Simulation summary

Q: What does SCAN give for Ge2Si [I4/mmm] (started as MoSi2 type)?
A: The computed energy band gap is 0.00 eV.

Task: estimate the HSE06+D3 result for C8H20Cu2I2N4S4 [P-1, no. 2] (at 2 GPa).
Answer: computed energy band gap 3.25 eV

Q: What does DFT (r2SCAN) give for ordered Sr0.5Ca0.5CuAs [P-3m1, no. 164] ([0001] axis strained uniaxially by +0.75%)?
A: The unit-cell parameter a is 4.202 Å, the unit cell dimension c is 8.317 Å, the volumetric mass density is 5.284 g/cm^3, the average nearest-neighbor distance ⟨d_NN⟩ is 2.680 Å, the minimum distance from Ca to its nearest neighbors is 3.118 Å and the longest Ca–neighbour distance in the first coordination sphere is 3.136 Å.

Task: estimate the MS-PBEl result for Ti2Rh [I4/mmm, no. 139] ([001] axis strained uniaxially by +1.5%).
Answer: average volume per atom 15.4 Å^3/atom